formula & case & method & remark & d_min(O_ads-Ti_surf) [angstrom] & d_min(N_ads-Ti_surf) [angstrom] & largest N-O bond length change upon adsorption [angstrom] \\
\hline
NO on the unpassivated, Ti-terminated (111) surface of TiN & coverage 1.08 per nm², intact & r2SCAN+rVV10 & the slab's magnetism is unchecked; the slab's magnetism is probably much exaggerated & 2.10 & 1.92 & 0.256 \\